DFT results

[GGA-PBEsol] Ni3Al (space group Pm-3m), L12 structure, in tension along [111], other stresses relaxed (remark: past the first instability in PBEsol): stiffness of the softest long-wavelength acoustic wave (at 12.5% tensile strain) = 8.6 GPa, stiffness of the softest long-wavelength acoustic wave (at 20% tensile strain) = -10.3 GPa
[r2SCAN meta-GGA] RuSi (space group Pm3̄m), under a constant hydrostatic pressure of 4 GPa, in shear on (110) along [001], other stresses relaxed, stress and strain counted from the hydrostatic state (remark: past the first instability in r2SCAN): stiffness of the softest long-wavelength acoustic wave (at 14% shear strain) = 68.3 GPa, stiffness of the softest long-wavelength acoustic wave (at 24.5% shear strain) = 23.7 GPa
[r2SCAN meta-GGA] Ag (space group Fm-3m), in shear on (111) along [-1-12], other stresses relaxed: stiffness of the softest long-wavelength acoustic wave (at 7% shear strain) = 6.5 GPa, stiffness of the softest long-wavelength acoustic wave (at 10.5% shear strain) = 3.0 GPa